Simulation summary

compound  space group  system  method  result
AsCNbZr(11$\bar{2}$0)  P$\bar{3}$m1  6.7 Å film  r2SCAN meta-GGA  surface energy γ 2.26 J m-2
AlMn$_2$Si(100)  I4/mmm  3.7 Å film  HISS  E$_{vac}$ − E$_F$ 4.18 eV
SrBi2O4  R-3m  -  HSE06+D3  effective mass of electrons 1.70 m_0
AlGa$_6$In$_5$O$_{18}$  P1  -  HSE06 hybrid DFT  median energy of optical excitations 10.88 eV